Task: estimate the HSEsol result for S substituting for Se in Pd5InSe (P4/mmm) (1 in 4).
Answer: density of states within about 0.4 eV of the Fermi level 0.319 states/eV per atom